{"compound": "gas-phase dissociative ionization e⁻ + Hf(MeCp)Me(OMe) → HfMe(OMe) + MeCp⁺ + 2 e⁻", "method": "r²SCAN-D4//ωB97X-D3(BJ)", "remark": "not checked against measurements; a ground state's spin is unsure", "reaction threshold energy from thermochemistry at 0 K [eV]": 12.49}
{"compound": "V_S in free-standing phosphorene-like (puckered) monolayer GeS", "method": "HSE06", "stable charge state at midgap Fermi level [e]": 0.00, "most positive stable charge state [e]": 1, "most negative stable charge state [e]": -1}
{"compound": "non-crystalline SiO₂ carrying 4.1 OH per nm² of surface", "system": "O atom (in a molecule with no bond to the surface; bonded to C; accepting 2 H bonds from O) of intact adsorbed MeCHO, coverage = 0.69/nm2", "method": "r²SCAN on r²SCAN+rVV10 geometries", "remark": "one small patch, and a learned potential made the glass; the surface is metastable, as it has a lower form; at best metastable, as a reacted form is lower", "ground-state QTAIM charge of O [e]": -1.18}
{"compound": "amorphous form of InGaZnO₄", "system": "In atom (bonded to 5 O and 1 H; to 6 O without the defect; 1.98 Å from the defect) at an O vacancy holding two H (charge 0; as two H on metals; the missing O was bonded to 2 In and 1 Zn; nearest metals In at 2.0 Å, In at 2.4 Å, Zn at 3.2 Å, Ga at 3.3 Å and Ga at 3.6 Å)", "method": "HSE06 on r²SCAN geometries", "remark": "such values missed their lab check, which had only other elements; a learned potential made the glass", "¹¹⁵In quadrupole coupling C_Q (eQV_zz/h) [MHz]": 229}
{"compound": "Cu(111) (bare) versus SiOCH, represented by methylated amorphous SiO₂ with 2.8 Si–CH₃ and 1.4 OH per nm²", "system": "initial uptake of HfCl4 after the inhibitor acetic acid (100 Pa; a full layer wherever it stays), precursor supplied at 10 Pa", "method": "transition-state theory on optB88-vdW//r²SCAN+rVV10 (no better than guessing on published processes)", "remark": "r2SCAN+rVV10 missed its lab check on sticking probabilities; first steps on ideal surfaces, not a film's selectivity; one patch of a glass that a learned potential made; the limits are for a further step that takes 1 s or no time; the slab may have a lower form; this approach missed its lab check on selectivity; uptake on Cu(111) is rough", "minimum log10 ratio of the uptake rate on Cu(111) to that on SiOCH at 150 °C": 0.0, "minimum log10 ratio of the uptake rate on Cu(111) to that on SiOCH at 350 °C": 3.1, "upper estimate of log10 of the uptake rate on Cu(111) relative to SiOCH at 150 °C": 5.2, "upper estimate of log10 of the uptake rate on Cu(111) relative to SiOCH at 350 °C": 4.8}
{"compound": "amorphous HfO₂ layer between (001)-oriented TiN electrodes with an added O coverage of 5.2 nm⁻²", "system": "IF2", "method": "HSE06", "remark": "one small model of the interface; this method failed its lab check", "electron barrier height ΦB,n at the electrode/oxide interface [eV]": 3.01}
{"compound": "WOF adsorbed on the W(110) surface", "method": "rev-vdW-DF2", "remark": "this method missed its lab check on binding energies", "Gibbs adsorption energy within the harmonic approximation at 200 °C and 10 Pa [eV]": -4.92, "Gibbs adsorption energy within the harmonic approximation at 300 °C and 10 Pa [eV]": -4.63, "Gibbs adsorption energy within the harmonic approximation at 400 °C and 10 Pa [eV]": -4.34}
{"compound": "Si", "system": "point defect V_Si, overall spin moment 1 μB when the defect charge is +1, 0 μB when it is 0", "method": "HSE06", "remark": "the spin is unsure; may be wrong, to judge by measurements", "donor level (+/0) above Ev [eV]": 0.15, "donor ionization energy (+/0) [eV]": 0.99}
{"compound": "wurtzite-type GaN with scandium on 50% of the cation sites, segregated to every second (0001) plane", "system": "Ga₂₄Sc₂₄N₄₈ cell at zero stress, uniform ferroelectric switching through the h-BN-like structure", "method": "r²SCAN+rVV10", "remark": "this method missed its lab check; real films switch at far lower fields", "intrinsic coercive field for forward switching, from the steepest slope of the energy path [MV/cm]": 14.5, "Ec,int from the path's maximum slope, backward direction [MV/cm]": 14.5}
{"compound": "gaseous Co(CO)2(NO)(OH2)⁺", "system": "doublet, cation of: aquadicarbonyl(nitrosyl)cobalt", "method": "ωB97X-D3(BJ)", "minimum stockholder (Hirshfeld) spin population summed over C and O of one carbonyl ligand": 0.00, "highest Hirshfeld spin population among the CO ligands": 0.01, "Hirshfeld spin population on the nitrosyl ligand": -0.84, "Hirshfeld spin population on the aqua ligand": 0.04}
{"compound": "the reaction CF* → C* + F* on Cu(111)", "method": "RPBE//rev-vdW-DF2", "remark": "not checked against measurements", "ΔE of reaction with adsorbates at infinite separation [eV]": 0.87}
{"compound": "NbBe₂", "space_group": "Fd3̄m", "system": "r²SCAN geometry", "method": "r²SCAN with spin–orbit coupling + Boltzmann transport with a constant mean free path", "remark": "not checked against measurements", "transverse ordinary magnetoresistance Δρ/ρ0 (three-axis mean, B × mean free path = 100 T·nm) [%]": 1.9, "transverse ordinary magnetoresistance Δρ/ρ0 (three-axis mean, B × mean free path = 1000 T·nm) [%]": 58, "orbital Δρ∥/ρ0 averaged over three axes at Bℓ = 100 T·nm [%]": 0.94, "orbital Δρ∥/ρ0 averaged over three axes at Bℓ = 1000 T·nm [%]": 18}
{"compound": "CuInP₂S₆-structured CuInP₂S₆ in the monolayer limit", "system": "at -2% biaxial strain, in a form with the mobile ion in the middle plane, moved towards the other metal, on the polar form's lattice", "method": "r²SCAN", "remark": "not checked against measurements", "energy relative to the polar phase [meV per 10-atom cell]": 230.27}
{"compound": "monoclinic ZrO₂", "system": "V_O-Hᵢ, charge -2, spin 1/2, on the O site with 4 Zr at a mean 2.21 Å, about C1 symmetry, nucleus: Zr with 6 O at 2.08 to 2.27 Å, 3.44 Å from the atom with the most spin", "method": "r²SCAN on HSE06 geometries", "remark": "hardly checked against measurements for such a metal; much of the isotropic part may be the PAW potential's error; the isotropic part is numerically unsure by about 3 MHz; the orbital term is left out, and may be large; the isotropic part lacks core polarization; in a test radical the isotropic part was over 25% off the all-electron value", "isotropic ⁹¹Zr HFCC [MHz]": -25.7}
{"compound": "BH₂ adsorbed on Mo(110) already carrying 1.7 (CH₃)₃CN adsorbates per square nanometre", "system": "cell cross-section 1.75 nm^2", "method": "RPBE//rev-vdW-DF2", "remark": "the same calculation in rev-vdW-DF2 missed its lab check on clean surfaces; the clean surface's cell may differ in width", "adsorption energy difference from the bare surface (positive if weaker) [eV]": -0.07}
{"compound": "non-crystalline Ta₂O₅ with 4.7 surface OH groups per square nanometer", "system": "reaction HfCp(NMe2)3 → Hf(C5H5)(NMe2)2* + NMe2* (HfCp(NMe2)3 = (cyclopentadienyl)tris(dimethylamido)hafnium), simulation cell cross-section 1.27 nm²", "method": "r²SCAN+rVV10", "remark": "one patch of a glass that a learned potential made; the slab has a lower form", "Bader charge on the reacting Ta atom in the transition state [e]": 2.97, "Bader charge on the reacting O atom in the transition state [e]": -1.28, "Bader charge on the reacting Hf atom in the transition state [e]": 2.40, "Bader charge on the reacting N atom in the transition state [e]": -1.25}
{"compound": "t-Hf₀.₅Zr₀.₅O₂ (110) slab in vacuum (P42/nmc, 6 cation layers)", "system": "3.6 × 3.6 × 5.2 Å cell setting, Hf/Zr ordered in alternate layers, 1 O removed per 26 Å² of each surface and 2 F added per atom removed", "method": "r²SCAN+rVV10", "remark": "not checked against measurements; it may have no barrier to the lower form; only metastable", "relaxation of the metal-layer spacing d_1,2 compared with the bulk crystal (first layer on the side with the higher vacuum energy level) [%]": 2.6, "relaxation of the metal-layer spacing d_2,3 compared with the bulk crystal (first layer on the side with the higher vacuum energy level) [%]": -0.2, "relaxation of the metal-layer spacing d_3,4 compared with the bulk crystal (first layer on the side with the higher vacuum energy level) [%]": 0.6, "relaxation of the metal-layer spacing d_4,5 compared with the bulk crystal (first layer on the side with the higher vacuum energy level) [%]": -0.4, "relaxation of the metal-layer spacing d_5,6 compared with the bulk crystal (first layer on the side with the higher vacuum energy level) [%]": 2.7}
{"compound": "Si₃N₄", "space_group": "P6₃/m", "system": "β-Si₃N₄-type lattice, compressed along [21̄1̄0], other strains unconstrained", "method": "r²SCAN", "stored elastic energy at 12% strain in compression [meV per atom]": 151.4, "stored elastic energy at 14% strain in compression [meV per atom]": 202.0, "stored elastic energy at 14.2% strain in compression [meV per atom]": 208.7}
{"compound": "the reaction CH3CH2CHC* → CH3CHCHC* + H* on Si-terminated ZrSi2(021) (axes c < a < b)", "method": "optB88-vdW//rev-vdW-DF2", "remark": "the same calculation in rev-vdW-DF2 missed its lab check", "forward activation barrier from the adsorbed reactant [eV]": 0.96}
{"compound": "amorphous AlN", "system": "one H2O molecule", "method": "PBE0-D3(BJ) on r²SCAN+rVV10 geometries", "remark": "not checked against measurements; a learned potential made the glass; for the intact gas, which may also react with the glass", "binding energy at the deepest site in the host (free gas as zero, negative if bound, median across 5 cells) [eV]": 0.63}
{"compound": "gas-phase ligand exchange Ta((CH3)3CN)(N(CH3)2)3 + Si2H6 → TaH((CH3)3CN)(N(CH3)2)2 + CH3N(CH3)SiH2SiH3", "method": "ωB97M-V//ωB97X-D3(BJ)", "remark": "not checked against measurements", "enthalpy of reaction at 298 K [kJ/mol]": 47.8, "Gibbs free energy of reaction at 100 °C and 1 bar [kJ/mol]": 28.5, "Gibbs free energy of reaction at 200 °C and 1 bar [kJ/mol]": 23.5, "Gibbs free energy of reaction at 300 °C and 1 bar [kJ/mol]": 18.4, "Gibbs free energy of reaction at 400 °C and 1 bar [kJ/mol]": 13.4}
{"compound": "reaction Al(N(CH₃)₃)* → Al* + N(CH₃)₃* on Al/Rh-terminated RhAl(110)", "method": "harmonic transition-state theory on RPBE//rev-vdW-DF2", "log10(kf/s⁻¹) at 200 °C": 2.7, "log10(kf/s⁻¹) at 300 °C": 4.6, "log10(kf/s⁻¹) at 400 °C": 5.9, "log10 of the reverse rate constant in s⁻¹ at 300 °C, per site at unit coverages": 11.7}
{"compound": "the reaction Ru(C6H6)(chd)* + O* → Ru(cyclo[CH2CHCHCHCHCH])(C6H6)* + OH* on Ru(0001) precovered with 5.0 O per nm²", "system": "1.59 nm² cell, chd: 1,3-cyclohexadiene", "method": "optB88-vdW//rev-vdW-DF2", "remark": "the same calculation in rev-vdW-DF2 missed its lab check on clean surfaces' barriers", "ΔE‡ from the separately adsorbed reactants [eV]": 1.54}
{"compound": "gas-phase reaction Pt(PF3)2 → Pt(PF3) + PF3", "method": "r²SCAN-D4//PBE0-D3(BJ)", "remark": "not checked against measurements", "BDE at 298 K [kJ/mol]": 190.3}
{"compound": "gas-phase dissociative ionization e⁻ + RhCp(CO)2 → RhCp(CO) + CO⁺ + 2 e⁻", "method": "r²SCAN-D4//ωB97X-D3(BJ)", "remark": "not checked against measurements; a ground state's spin is unsure", "reaction threshold energy from thermochemistry at 0 K [eV]": 16.45}
{"compound": "amorphous SiN:H network in which H makes up 20% of the atoms (Si₄₄N₆₂H₂₆ cell)", "system": "reaction Si-N + H2O → Si-OH + H-N of one molecule with one Si-N bond, single 1.74 Å bond chosen for low ETS, 4 N around the attacked Si, 1 H and 2 Si around the leaving N, whose other bonds make 115° and 124° with this one", "method": "r²SCAN on r²SCAN+rVV10 geometries", "remark": "barely checked against measurements; the glass is a bond-switching model; probably about 0.2 eV too low, to judge by coupled cluster on molecules; next to no barrier is left with zero-point energy; the attacked bond doesn't fully break", "activation energy relative to the molecule's lowest-energy state next to the bond [eV]": 0.07}
{"compound": "amorphous In-Ga-Zn oxide (In:Ga:Zn = 3:1:1)", "system": "In atom (bonded to 5 O at 2.06 to 2.32 Å), defect-free, quenched sample 1", "method": "r²SCAN", "remark": "such values missed their lab check, which had only other elements; a learned potential made the glass; the sign means little, as η is near 1", "¹¹⁵In quadrupole coupling C_Q (eQV_zz/h) [MHz]": -209, "electric-field-gradient (EFG) asymmetry η": 0.94}
{"compound": "fluorinated rutile-type SnO₂(110) with 4.7 F/nm² in on-top sites and 4.7 F/nm² in bridge sites", "system": "surface Sn atom (bonded to 4 O and 2 F; 2.1 Å below the surface's top heavy atom; one of 6 alike)", "method": "PBEsol ΔSCF on r²SCAN+rVV10 geometries", "remark": "its lab check passed, but had no case like this; its calibration, in a metal, may not carry over", "vacuum-referenced Sn 3d5/2 core-level binding energy calibrated against one experimental peak [eV]": 494.88}
{"compound": "bixbyite In2O3", "space_group": "Ia-3", "system": "vacancy of O next to interstitial H, net spin 1 μB at charge +2 and 0 μB at charge +1, in a metastable form at charge +2", "method": "HSE06", "remark": "one charge is never the lowest (negative U); the pair isn't bound at some charges", "double donor level (2+/+) above Ev [eV]": 1.65, "double donor level (2+/+) below Ec [eV]": 0.95}
{"compound": "H_i near the SiO₂/Si₀.₇₅Ge₀.₂₅(110) interface, Si₀.₇₅Ge₀.₂₅ coherently strained to Si", "system": "0.1 Å inside the Si₀.₇₅Ge₀.₂₅ from interface no. 2, bonded to 2 Si for the +1 charge state, to 1 Si for the -1 charge state", "method": "HSE06", "remark": "one site in one model", "total spin magnetic moment (q = -1) [μ_B]": 0.00, "shortest bond length of the H atom, to Si, charge state -1 [Å]": 1.518, "atomic charge of H in the intrinsic atomic orbital basis, charge state -1 [e]": -0.16}
{"compound": "amorphous SiO₂ sandwiched between Mo(110) electrodes with 1.8 additional O atoms/nm²", "system": "O atom (bonded to 1 Si at 1.66 Å and 2 Mo at 2.11 to 2.29 Å; 1.7 Å into the amorphous SiO2 from the electrode's outer plane) in a stack", "method": "LAK ΔSCF on r²SCAN geometries", "remark": "atoms' shifts narrowly missed their lab check; one small model of the interface; the stack has a lower, rebuilt form; the shift's zero is unsure by a few tenths of an eV", "O 1s core-electron binding energy shift (ΔCEBE), zeroed at the mean for amorphous SiO₂ lying 3 to 5.5 Å from the metal [eV]": -2.06}
{"compound": "an 8-layer stack of MoS2 in AbA BcB CaC AbA BcB CaC AbA BcB stacking", "system": "sites lettered from the bottom, anions in capitals", "method": "r²SCAN+rVV10", "remark": "not checked against measurements", "binding energy per pair of adjacent layers [meV/Å^2]": 22.23}